{"formula": "fluorinated (111)-oriented bixbyite Y2O3 surface with 3.1 μ-F per nm²", "case": "surface O atom (bonded to H and 3 Y; 0.7 Å below the adsorbate-free surface's top heavy atom) beside reacted hexafluoroacetylacetone (enol) (split into C5HF6O2 (on Y) and H (on O)), at a coverage of 0.52/nm²", "xc": "r2SCAN on r2SCAN+rVV10 geometries", "remark": "other products may be lower", "initial-state Bader charge of O (no core hole) [e]": -1.41, "atoms-in-molecules (AIM) charge on O with the core vacancy present and its charge counted [e]": -0.87}
{"formula": "ZnGaInO4", "sg": "P2/m", "case": "N–N defect pair (NO–NO), Ga and Zn ordered in rows, charge +2, spin 1, on the O site with 2 Ga and 2 Zn at a mean 1.99 Å and the O site with 3 In and 1 Zn at a mean 2.12 Å, about C1 symmetry, nucleus: Zn with 3 O at 1.89 to 2.02 Å and 2 N at 2.01 to 2.19 Å, 2.01 Å from the atom with the most spin", "xc": "HSE06", "remark": "the ground state is unsure; the isotropic part lacks core polarization", "zinc-67 hyperfine interaction along the principal axis of weakest coupling [MHz]": -7.38, "⁶⁷Zn HFC tensor eigenvalue of intermediate magnitude [MHz]": -15.1, "zinc-67 hyperfine interaction along the principal axis of strongest coupling [MHz]": -16.3}
{"formula": "amorphous HfO2 film on amorphous InGaZnO4", "case": "Ga atom (bonded to 5 O at 1.85 to 2.20 Å; 3.3 Å from the defect's centre; 4.1 Å into the amorphous InGaZnO4 from the interface) at interstitial H (charge +1; 6.8 Å into the amorphous InGaZnO4 from the interface) in a stack", "xc": "r2SCAN ΔSCF on HSE06 geometries", "remark": "atoms' shifts narrowly missed their lab check; one small model of the interface", "ΔE_B(Ga 2p) relative to the same atom in the defect-free system [eV]": 0.50}
{"formula": "gas-phase dissociative electron attachment e⁻ + Pt(CO)3(py) → Pt(CO)2(py)⁻ (as loosely held pieces) + CO", "case": "py: pyridine", "xc": "PBE0-D3(BJ)//ωB97X-D3(BJ)", "remark": "not checked against measurements", "0 K thermochemical limit for the reaction [eV]": -0.01}
{"formula": "OH/H-terminated Si(100)-(2×1) (one of each per dimer, all OH on the same side of the row) after replacement of 0.8 OH per nm² by F", "case": "recoil ejection of SiF from the surface, single trajectory, recoil energy 8.701 eV, whole SiF group kicked along the outward surface normal, 3 Si–Si bonds to the surface, group's Si atom 2.11 Å below the topmost atom, 1.18 nm² cell, 0 K", "xc": "r2SCAN molecular dynamics", "height gain of the SiF after 8.8 fs [Å]": 0.52, "height gain of the SiF after 19.3 fs [Å]": 1.06, "height gain of the SiF after 29.8 fs [Å]": 1.51, "height gain of the SiF after 44.8 fs [Å]": 2.04, "height gain of the SiF after 59.8 fs [Å]": 2.51, "height gain of the SiF after 79.3 fs [Å]": 3.03}
{"formula": "bare W(110)", "case": "Cl atom (in AlCl2; bonded to Al) of the adsorbed product of the step AlCl3 → AlCl2* + Cl*, coverage 0.88 per nm²", "xc": "r2SCAN+rVV10", "remark": "the product may have lower forms", "bonded Cl–Al distance [Å]": 2.10, "vertical position with respect to the top non-H surface atom prior to adsorption [Å]": 3.9}
{"formula": "initially clean Ru(0001) with 1.3 O atoms added per nm²", "case": "recoil ejection of Ru from the surface, outward normal kick, Ru site with 9 Ru-Ru and 1 Ru-O bonds to the surface, 1.09 Å down from the uppermost atom, 0.76 nm² surface cell at 0 K", "xc": "r2SCAN molecular dynamics", "remark": "not checked against measurements", "estimated outward kinetic energy E_k retained by the ruthenium atom after ejection by a recoil of 9.393 eV [eV]": 0.39, "estimated outward kinetic energy E_k retained by the ruthenium atom after ejection by a recoil of 12.03 eV [eV]": 3.16}
{"formula": "a single Fe adatom at a close-packed step of Ir(100)", "xc": "r2SCAN+rVV10", "adsorption energy difference between the foot of the step and the terrace (step minus terrace, negative if the step is favored) [eV]": -0.223}
{"formula": "monoclinic ZrO2", "case": "Zr-site Ca (CaZr), charge -1, spin 1/2, about C1 symmetry, nucleus: O with 2 Zr at 2.12 to 2.22 Å and 1 Ca at 2.28 Å, with the most spin", "xc": "r2SCAN on HSE06 geometries", "remark": "this charge is never the stable one; in a test radical the isotropic part was over 25% off the all-electron value", "Fermi contact hyperfine coupling a_iso of ¹⁷O [MHz]": -84.1, "uniaxial hyperfine constant b of the oxygen-17 nucleus (A∥ = a + 2b) [MHz]": -112}
{"formula": "hydroxylated (-111)-oriented monoclinic HfO2 surface with 2.3 × 10¹⁴ terminal and 2.3 × 10¹⁴ bridging OH per cm²", "case": "band of the bend of OH bonded to two Hf (the highest in wavenumber of 4 such; one mode per cell) at the reacting site after the step O-H* + SiCl4 → O-SiCl3* + HCl, supercell cross-section 1.3 nm²", "xc": "rev-vdW-DF2", "remark": "such values missed their lab check in r2SCAN+rVV10; the product may have lower forms", "wave number (harmonic) [cm-1]": 1035}
{"formula": "a-SiO2 with 4.1 surface OH sites per nm²", "case": "band of the Si-O stretch of OH bonded to Si (mixed with the bend of OH bonded to Si; motion of the slab's own bonds; the higher in wavenumber of 2 such; one mode per cell) at the reacting site before the step O-SiHCl2* + H2O → O-SiHCl(OH)* + HCl (earlier: SiHCl3 binds at O-H and loses Cl as HCl), supercell cross-section 1.5 nm²", "xc": "rev-vdW-DF2", "remark": "one small patch, and a learned potential made the glass", "avg. bond length (stretching bonds) [Å]": 1.606}
{"formula": "In-Ga-Zn oxide (amorphous, 1:3:6 metal atomic ratio)", "case": "Zn atom (with a share of the trapped electrons; neighbours O at 2.00, 2.02 and 2.05 Å; nearest metal Zn at 2.53 Å; 1.69 Å from the defect) at an O vacancy (charge 0; the missing O was bonded to 1 Ga and 3 Zn; nearest metals Zn at 1.7 Å, Zn at 1.7 Å, Zn at 1.9 Å, Ga at 2.1 Å and Ga at 3.3 Å)", "xc": "r²SCAN", "remark": "a learned potential made the glass", "increase in s-electron count within the atomic sphere relative to the same atom without the defect": 0.05}
{"formula": "Si2N2O", "sg": "Cmc21", "case": "B on Si's site next to C on N's site, charge -1, spin 1/2, about C1 symmetry, nucleus: O with 2 Si at 1.62 to 1.64 Å, 2.8 Å from the atom with the most spin", "xc": "HSE06", "Fermi contact hyperfine coupling a_iso of ¹⁷O [MHz]": -21.4, "uniaxial hyperfine constant b of the oxygen-17 nucleus (A∥ = a + 2b) [MHz]": -2.79, "¹⁷O C_Q [MHz]": -5.32, "quadrupolar asymmetry parameter η_Q": 0.06, "atomic spin population (Voronoi partitioning) [electrons]": 0.021, "s contribution to the site's PAW-sphere spin magnetisation [electrons]": 0.002}
{"formula": "Nb2N", "sg": "P-31m", "case": "Y on Nb's site", "xc": "r²SCAN", "Y Bader charge [e]": 1.48, "local magnetic moment on Y [μB]": 0, "relaxation volume [Å³]": 6.8, "d_min(Y-N) [Å]": 2.27}
{"formula": "diffusion of the pair of substitutional Ge and a vacancy on Si sites along the (114)[1-10] symmetric tilt grain boundary in C11b WSi2", "xc": "PBEsol", "remark": "not checked against measurements; may be too low, as the bulk's cell is small", "defect segregation energy, E_seg, from the WSi2 bulk to the boundary (negative for attraction) [eV]": -2.49}
{"formula": "C", "sg": "Fd-3m", "case": "Al on C's site next to a vacancy of C, charge -1, spin 1, about D3d symmetry, nucleus: C with 4 C at 1.52 to 1.55 Å, 1.52 Å from the atom with the most spin, mean of 6 alike", "xc": "r2SCAN on HSE06 geometries", "remark": "in a test radical the isotropic part was over 25% off the all-electron value", "A_iso(¹³C) [MHz]": -4.54, "dipolar ¹³C hyperfine coupling constant T (A∥ = a_iso + 2T) [MHz]": 0.42}